DFT results

We ran DFT (r2SCAN) on monoclinic scandium nickel platinum antimonide (Sc2NiPtSb2) (Pm, #6) and found that its energy above hull is 14 meV/atom, its cohesive energy is 5.05 eV/atom, its density is 8.09 g/cm³ and its formation energy with spin-orbit coupling is -1.123 eV/atom. We ran DFT (r2SCAN) on hexagonal scandium manganese aluminum silicide (Sc3MnAl3Si2) (P-62m, #189) (remark: metallic, and in good metals electrons carry most of the heat) and found that its bulk over shear modulus is 1.33, its longitudinal sound speed is 7.61 km/s, its transverse sound speed is 4.67 km/s, its mean sound speed is 5.15 km/s, its Debye temperature is 596 K and its minimum lattice thermal conductivity is 1.4 W/(m K). When tetragonal YIrAl5 intermetallic (P4/mmm, #123) is calculated with DFT (r2SCAN), the shear modulus is 75.9 GPa, the Young's modulus is 184 GPa, the Poisson ratio is 0.21, the density is 5.46 g/cm³, the hydrostatic bulk modulus is 107 GPa and the universal anisotropy index is 0.15. We ran DFT (r2SCAN) on Y4MnOS6 (P63mc) and found that its electron density of states mass is 3.0 m_e, its effective density of conduction states at 300 K is 1.3e+20 per cm³, its distance to the next conduction band of its spin is 0.03 eV, its hole mass is 2.3 m_e, its hole density of states mass is 3.8 m_e and its effective density of valence states at 300 K is 1.9e+20 per cm³. We ran r2SCAN+rVV10 on monoclinic C7H4AgBrO3 (P21/c, #14) and found that its field gradient Vzz (Ag) is -13.2 ×10²¹ V/m², its field gradient's asymmetry (Ag) is 0.34, its field gradient Vzz (Br) is 72.1 ×10²¹ V/m², its field gradient's asymmetry (Br) is 0.14, its quadrupole coupling size (Br) is 538 MHz and its highest NQR line (Br) is 270 MHz. We ran r2SCAN+U on CrVMoO6 (P42nm) and found that its energy above hull is 0.0 meV/atom and its density is 5.27 g/cm³. We ran DFT (r2SCAN) on LaIr2In5 (Immm) and found that its nearest neighbours (Ir–In) is 2.64 Å and its nearest neighbours (La–Ir) is 3.31 Å. We ran DFT (r2SCAN) on Ba2AuAl7 (P4mm) and found that its energy of formation is -0.39 eV/atom.